Task: estimate the r2SCAN + T-matrix and Boltzmann transport result for Ag_C in 4H-SiC (4H structure, h site of the C sublattice, defect charge +3, scattering by free carriers omitted, mean over directions) (remark: this method missed its lab check on dopants that give free carriers; the defect's scattering is probably a little low).
Answer: defect concentration at which κ_latt(300 K) is 10% below its defect-free value 2.5e+18 per cm³ and defect concentration at which κ_latt(300 K) is 50% below its defect-free value 4.6e+19 per cm³